crystal; symmetry; method; bulk elastic modulus [GPa]
intermetallic Ti3WPt2; P4/mmm; DFT-PBEsol; 208